- delta-molybdenum mononitride [#186], Mn substituting for Mo (Mn$_\text{Mo}$) (site 1 of 2), 1 out of 16: PBEsol+DMFT largest long-lived d-shell local moment in the paramagnetic state 1.186 μ_B, largest instantaneous d-shell magnetic moment 2.281 μ_B
- tetragonal IrPdZnSn [#119]: GGA-PBEsol Debye temperature (elastic) 258.9 K
- tetragonal Ti$_4$CO [#109]: r²SCAN mean atomic volume 12.6 A^3/atom
- monoclinic Sn$_5$PbO$_8$ [#10]: r²SCAN mean atomic volume 16.8 A^3/atom
- Mn2NiAs [F-43m]: PET-OMat-S (machine-learned potential) mean atomic volume 12.3 A^3/atom
- tetragonal CaMgNiGe$_2$ [#119]: rVV10 average DOS within approximately ±0.4 eV of the Fermi level 0.496 states/eV per atom
- (010) monoclinic SrVO$_3$ surface [#11], t$_{film}$ = 4.0 Å: DFT-LDA maximum local spin moment 0.934 μ_B
- InN (indium mononitride), Ta substituting for In (Ta$_\text{In}$), 1 out of 18: DFT-LDA (remark: doubtful: it includes the strain energy of another functional's geometry) substitutional energy -1.65 eV
- HfNb2C2 [C2/m]: GGA-PBEsol average DOS within approximately ±0.4 eV of the Fermi level 0.336 states/eV per atom
- hexagonal MgIn$_2$P$_2$ [#194], Sn substituting for P (Sn$_\text{P}$), 1 out of 16: GGA-PBEsol average DOS within approximately ±0.4 eV of the Fermi level 0.147 states/eV per atom
- cubic ZrMnZn$_4$ [#216]: DFT-LDA enthalpy of formation -0.14 eV/atom
- Y3AlO [R-3m]: HSE mean atomic volume 20.9 A^3/atom